- EuCm3V4O16 [C222]: DFT-r2SCAN M_tot 13 μB per formula unit, net magnetization 0.45 T
- CmNiPb [Pnma]: DFT-r2SCAN M_tot 0.00 μB per formula unit
- SrFe4Cm3O12 [Pm]: r2SCAN+U M_tot 6.97 μB per formula unit, net magnetization 0.34 T, electron spin polarisation at εF 2 %